At the r²SCAN level, ordered Mg$_{0.5}$Hg$_{0.5}$Se in Cm shows an energy relative to the Cm order of 1.481 meV/atom.
According to r²SCAN, Hf$_{2}$Ti$_{2}$C$_{3}$O in R$\bar{3}$m (pressurized to 15 GPa) has a volume of 10.7 Å³/atom.